First-principles data

When Co substituting for Fe in FeIr2 (space group P-3m1) (1 in 9) is calculated with DFT (r2SCAN), the ΔE_sub is 0.1 eV.
We ran DFT (r2SCAN) on substitutional bismuth on the titanium site in L12 Rh3Ti (1/8 substitution) (remark: doubtful) and found that its ΔE_sub is 2.9 eV.
We ran DFT (r2SCAN) on In substituting for Zn in CdZnSeTe (space group Pmn21) (1 in 8) and found that its ΔE_sub is 1.1 eV.
We ran hybrid DFT (HSE06) on substitutional silicon on the phosphorus site (site 3 of 3) in ordered Ga0.6Al0.4P (space group C2) (1/15 substitution) (remark: doubtful: the run may have ended in a false, metastable or unconverged electronic or spin state) and found that its ΔE_sub is 2.7 eV.
We ran DFT (r2SCAN) on Au substituting for Cu in Ir4Cu3O12 (space group Im-3) (1 in 6) and found that its ΔE_sub is 1.8 eV.
We ran DFT-PBEsol on substitutional cobalt on the nickel site (next to 8 Fe and 4 Mn) in Mn-Fe-Pd-Ni compound Mn3Fe6PdNi2 (space group P4mm) (1/8 substitution) (remark: doubtful) and found that its ΔE_sub is 0.1 eV.
We ran BEEF-vdW on substitutional palladium on the nickel site (site 1 of 2) in Ni-Al compound Ni3Al2 (space group Fdd2) (1/18 substitution) (remark: doubtful: it includes the strain energy of another functional's geometry) and found that its ΔE_sub is -0.2 eV.
We ran DFT (r2SCAN) on substitutional antimony on the silicon site in Mg2O4Si (space group P-3m1) (1/6 substitution) and found that its ΔE_sub is 7.1 eV.